Hg₄MgS₄Te in No. 44; PET-MAD-S 1.6 (machine-learned potential); energy of formation -0.49 eV/atom